Computed values

Calculations on interstitial N in zinc-blende GeSi (F-43m) (ordered model, charge +1) with PBEsol (remark: rough, as its electronic state depends on the k-points) yield a distance from N to Si (the 2 nearest Si) of 1.75 Å and a distance from N to Ge (the nearest Ge) of 1.88 Å.